[r²SCAN] CrRh6In5 (Cmmm): avg. Bader charge (Cr) = 0.90 e, avg. Bader charge (Rh) = -0.71 e, avg. Bader charge (In) = 0.68 e
[r²SCAN] EuScO3 (Pnma): avg. Bader charge (Eu) = 2.06 e, avg. Bader charge (Sc) = 2.08 e, avg. Bader charge (O) = -1.38 e
[r²SCAN] cubic Co2NbSn (Fm-3m): avg. Bader charge (Co) = -0.49 e, avg. Bader charge (Nb) = 0.98 e, avg. Bader charge (Sn) = -0.01 e
[r²SCAN] orthorhombic PdAu2Ga6 (Immm): avg. Bader charge (Pd) = -0.95 e, avg. Bader charge (Au) = -1.13 e, avg. Bader charge (Ga) = 0.54 e
[r²SCAN] Sc4NiPd (F-43m): avg. Bader charge (Sc) = 1.24 e, avg. Bader charge (Ni) = -2.52 e, avg. Bader charge (Pd) = -1.97 e
[r²SCAN] tetragonal YTi2Ru3 (P4/mmm): avg. Bader charge (Y) = 1.45 e, avg. Bader charge (Ti) = 1.45 e, avg. Bader charge (Ru) = -1.45 e
[r²SCAN] tetragonal VNi7Sb2As2 (I4/mmm): avg. Bader charge (V) = 1.16 e, avg. Bader charge (Ni) = -0.20 e, avg. Bader charge (Sb) = 0.27 e, avg. Bader charge (As) = -0.16 e
[r2SCAN+rVV10] monoclinic Y6BiP2Te3 (C2/m): avg. Bader charge (Y) = 1.72 e, avg. Bader charge (Bi) = -1.71 e, avg. Bader charge (P) = -2.15 e, avg. Bader charge (Te) = -1.44 e
[r²SCAN] Ti6CoNi2 (Amm2): avg. Bader charge (Ti) = 1.12 e, avg. Bader charge (Co) = -2.56 e, avg. Bader charge (Ni) = -2.08 e
[r²SCAN] monoclinic Ba3AgIn3 (C2/m): avg. Bader charge (Ba) = 1.15 e, avg. Bader charge (Ag) = -0.74 e, avg. Bader charge (In) = -0.90 e
[r²SCAN] rhombohedral BaPd(PO4)2 (R-3): avg. Bader charge (Ba) = 1.71 e, avg. Bader charge (Pd) = 1.69 e, avg. Bader charge (P) = 3.85 e, avg. Bader charge (O) = -1.39 e
[r²SCAN] tetragonal Ba2SrCaPt (P4/mmm): avg. Bader charge (Ba) = 0.95 e, avg. Bader charge (Sr) = 1.06 e, avg. Bader charge (Ca) = -1.02 e, avg. Bader charge (Pt) = -1.94 e